Calculated properties

Crystal & Case & Theory & Remark & Result \\
\hline
unsupported 3-cation-layer HfO2 (-111) slab cleaved from the monoclinic P21/c phase & with 4 H2O taken up on each face per 44 Å² cell & r2SCAN+rVV10 & not checked against measurements; some molecules are loosely bound and turn easily; sensitive to the arrangement of H & eff. coordination no., cation layer 1 from the higher-vacuum-level side 6.7; eff. coordination no., cation layer 2 from the higher-vacuum-level side 6.8; eff. coordination no., cation layer 3 from the higher-vacuum-level side 6.7 \\
unsupported 8-cation-layer (110) slab cleaved from ferroelectric o-ZrO2 (Pca21) & polar axis c, with 4 H2O taken up on each face per 37 Å² cell & r2SCAN+rVV10 & not checked against measurements & ECN of cation layer 1 from each surface, averaged over the two sides 6.7; ECN of cation layer 2 from each surface, averaged over the two sides 6.5; ECN of cation layer 3 from each surface, averaged over the two sides 6.7; ECN of cation layer 4 from each surface, averaged over the two sides 6.7 \\
a free-standing (110) film of 5 cation layers cut from tetragonal (P42/nmc) Hf0.5Zr0.5O2 & indexed on a 3.6 × 3.6 × 5.2 Å cell, Hf and Zr in alternate planes, bare & r2SCAN+rVV10 & not checked against measurements; the film left that phase as it relaxed, and what it became depends on the search & eff. coordination no., cation layer 1 from the higher-vacuum-level side 4.8; eff. coordination no., cation layer 2 from the higher-vacuum-level side 6.2; eff. coordination no., cation layer 3 from the higher-vacuum-level side 6.4; eff. coordination no., cation layer 4 from the higher-vacuum-level side 6.2; eff. coordination no., cation layer 5 from the higher-vacuum-level side 4.9 \\